Simulation summary

LaBa8 [I4/mmm, no. 139] / PBEsol / ΔH_f: 0.1 eV per atom
Cu2RuHf3 [P4/mmm, no. 123], neutral Ru on the Cu site, 24-atom cell, from the pure elements / PET-OMAD-S (machine-learned potential) / E_f: -1.2 eV
(100) CuPtCo surface [I4mm, no. 107], 6.7 Å film / LDA / work function: 5.1 eV
(11-20) SnTi4C2Se surface [P-6m2, no. 187], 8.0 Å film / r2SCAN / surface energy σ: 2.0 J/m2
AgNi8Y3 [Cm, no. 8], neutral Ni vacancy (site 3 of 4), 36-atom cell / r2SCAN / mean density of states in a window of roughly ±0.4 eV centred on E_F: 0.790 states/eV per atom
ordered Mg0.5Zn0.5Se [Pmc21, no. 26] / PET-MAD-S 1.6 (machine-learned potential) / ΔH_f: -1.2 eV per atom
Cu2LiSi [Fm-3m, no. 225], Cd at the Cu position, 1 in 16 / optB86b-vdW / mean density of states in a window of roughly ±0.4 eV centred on E_F: 0.211 states/eV per atom
(101) Pb2Lu surface [I4/mmm, no. 139], 10.9 Å film / MS-B86bl / work function: 3.6 eV